Calculated properties

At the HSE06 level, W substituting for Cu in delafossite LaCuO2 in R-3m (1 in 8) (remark: doubtful: differences from other cells or methods may come from unequal k-meshes, smearings or other settings) shows a largest spin moment on one atom of 0.892 μB.